DFT results

[rev-vdW-DF2] Al(CH3)F2 on Rh(100) (remark: some starts fell apart, so it may be short-lived): minimum adsorbate–surface Al–Rh distance = 2.53 Å, minimum adsorbate–surface F–Rh distance = 2.32 Å, adsorbate Al–C bond length = 1.96 Å, adsorbate C–H bond length = 1.10 Å, adsorbate Al–F bond length = 1.74 Å